Simulation summary

orthorhombic HfTi3P (Pnma) was studied in r2SCAN, where its average Bader charge of Hf equals 0.67 e, its average Bader charge of Ti equals 0.51 e and its average Bader charge of P equals -2.19 e. Within r2SCAN+rVV10, K2InBiO (P21/m) is found to have an average Bader charge of K of 0.79 e, an average Bader charge of In of 0.70 e, an average Bader charge of Bi of -0.92 e and an average Bader charge of O of -1.36 e. Within r2SCAN, orthorhombic Ca3MgO4 (Pmmm) is found to have an average Bader charge of Ca of 1.51 e, an average Bader charge of Mg of 1.74 e and an average Bader charge of O of -1.57 e. rhombohedral Sc2Mn2Ni15 (R-3m) was studied in r2SCAN, where its average Bader charge of Sc equals 1.68 e, its average Bader charge of Mn equals 0.60 e and its average Bader charge of Ni equals -0.30 e. Within r2SCAN, monoclinic Ca6AgAu3 (P21/m) is found to have an average Bader charge of Ca of 1.30 e, an average Bader charge of Ag of -1.72 e and an average Bader charge of Au of -2.03 e. monoclinic Sr6BiP2I3 (C2/m) was studied in r2SCAN+rVV10, where its average Bader charge of Sr equals 1.44 e, its average Bader charge of Bi equals -1.93 e, its average Bader charge of P equals -2.06 e and its average Bader charge of I equals -0.87 e. monoclinic Li2Y2PaS6 (C2/m) was studied in r2SCAN, where its average Bader charge of Li equals 0.91 e, its average Bader charge of Y equals 2.02 e, its average Bader charge of Pa equals 2.23 e and its average Bader charge of S equals -1.35 e. Within r2SCAN, monoclinic NbWSi4 (C2/m) is found to have an average Bader charge of Nb of 0.89 e, an average Bader charge of W of 0.13 e and an average Bader charge of Si of -0.26 e. Within r2SCAN, La2Co2Ni (C2/m) is found to have an average Bader charge of La of 1.12 e, an average Bader charge of Co of -0.70 e and an average Bader charge of Ni of -0.83 e. Within r2SCAN, trigonal ScPd2AuZn2 (P-3m1) is found to have an average Bader charge of Sc of 1.66 e, an average Bader charge of Pd of -0.76 e, an average Bader charge of Au of -0.90 e and an average Bader charge of Zn of 0.38 e. Ti5TaRu6 (Immm) was studied in r2SCAN, where its average Bader charge of Ti equals 1.45 e, its average Bader charge of Ta equals 1.20 e and its average Bader charge of Ru equals -1.41 e. bromopyromorphite (Pb5(PO4)3Br) was studied in r2SCAN, where its average Bader charge of Pb equals 1.50 e, its average Bader charge of P equals 3.84 e, its average Bader charge of O equals -1.53 e and its average Bader charge of Br equals -0.65 e. K2AgIn3Se6 (C2/c) was studied in r2SCAN+rVV10, where its average Bader charge of K equals 0.83 e, its average Bader charge of Ag equals 0.29 e, its average Bader charge of In equals 1.14 e and its average Bader charge of Se equals -0.89 e. Within r2SCAN+rVV10, monoclinic Ra3PI2 (C2/m) is found to have an average Bader charge of Ra of 1.31 e, an average Bader charge of P of -2.04 e and an average Bader charge of I of -0.94 e. Within r2SCAN, trigonal Sr3MgSi2O8 (P-3m1) is found to have an average Bader charge of Sr of 1.64 e, an average Bader charge of Mg of 1.77 e, an average Bader charge of Si of 3.30 e and an average Bader charge of O of -1.66 e. Within r2SCAN+U, tetragonal Fr2PuO5 (P4/mmm) is found to have an average Bader charge of Fr of 0.92 e, an average Bader charge of Pu of 2.76 e and an average Bader charge of O of -0.92 e. Within r2SCAN, hexagonal LaRh6Ge3As (P-6m2) is found to have an average Bader charge of La of 1.57 e, an average Bader charge of Rh of -0.38 e, an average Bader charge of Ge of 0.19 e and an average Bader charge of As of 0.13 e. Within r2SCAN, orthorhombic ZrMoGa (Imma) is found to have an average Bader charge of Zr of 1.27 e, an average Bader charge of Mo of -0.57 e and an average Bader charge of Ga of -0.70 e. orthorhombic Y3Fe2Ga9 (Immm) was studied in r2SCAN, where its average Bader charge of Y equals 1.58 e, its average Bader charge of Fe equals -0.15 e and its average Bader charge of Ga equals -0.49 e. Within r2SCAN+rVV10, CsNa2PSe4 (I-42m) is found to have an average Bader charge of Cs of 0.77 e, an average Bader charge of Na of 0.85 e, an average Bader charge of P of 0.59 e and an average Bader charge of Se of -0.77 e. Within r2SCAN, monoclinic La3NiGe3 (C2/m) is found to have an average Bader charge of La of 1.31 e, an average Bader charge of Ni of -0.59 e and an average Bader charge of Ge of -1.11 e. cubic CaRh4Sb12 (Im-3) was studied in r2SCAN, where its average Bader charge of Ca equals 1.41 e, its average Bader charge of Rh equals -0.61 e and its average Bader charge of Sb equals 0.09 e. monoclinic MnAu8Ga2 (C2/m) was studied in r2SCAN, where its average Bader charge of Mn equals 1.09 e, its average Bader charge of Au equals -0.32 e and its average Bader charge of Ga equals 0.73 e. hexagonal SrZn2 (P6/mmm) was studied in r2SCAN, where its average Bader charge of Sr equals 1.35 e and its average Bader charge of Zn equals -0.67 e.